With PBE0-D3(BJ)//ωB97X-D3(BJ), we obtain for gaseous TeHI (name: hydridoiodotellurium) (remark: not checked against measurements; probably a little low, as the bonds to iodine come out too short) a vertical electron affinity EA_v of 0.98 eV and an anion VDE of 2.58 eV.

With CCSD(T)//ωB97X-D3(BJ), we obtain for gaseous GeHI2 (name: diiodogermyl radical) (remark: not checked against measurements; probably a little low, as the bonds to iodine come out too short) a vertical electron affinity EA_v of 2.39 eV and an anion VDE of 3.63 eV.

With CCSD(T)//ωB97X-D3(BJ), we obtain for gaseous BHBr2 (name: dibromoborane) (remark: not checked against measurements) a vertical electron affinity EA_v of 0.12 eV, an adiabatic EA of 0.58 eV and an anion VDE of 1.49 eV.

With B2GP-PLYP-D3(BJ)//ωB97X-D3(BJ), we obtain for gaseous SnH2I2 (name: dihydridodiiodotin) (remark: not checked against measurements; probably a little low, as the bonds to iodine come out too short) a vertical electron affinity EA_v of 0.38 eV and an anion VDE of 2.75 eV.

With CCSD(T)//ωB97X-D3(BJ), we obtain for gaseous ZnI (name: zinc monoiodide) (remark: not checked against measurements; probably a little low, as the bonds to iodine come out too short) a vertical electron affinity EA_v of 1.98 eV and an anion VDE of 2.68 eV.

With ωB97M-V//ωB97X-D3(BJ), we obtain for gaseous FeI2 (name: iron diiodide) (remark: not checked against measurements; probably a little low, as the bonds to iodine come out too short) a vertical electron affinity EA_v of 2.48 eV and an anion VDE of 2.52 eV.

With B2GP-PLYP-D3(BJ)//ωB97X-D3(BJ), we obtain for gaseous LaF2 (name: lanthanum difluoride) (remark: not checked against measurements) a vertical electron affinity EA_v of 0.96 eV.

With PBE0-D3(BJ)//ωB97X-D3(BJ), we obtain for gaseous AlF2Br (name: bromodifluoroaluminium) (remark: not checked against measurements) a vertical electron affinity EA_v of 0.32 eV, an adiabatic EA of 1.29 eV and an anion VDE of 2.50 eV.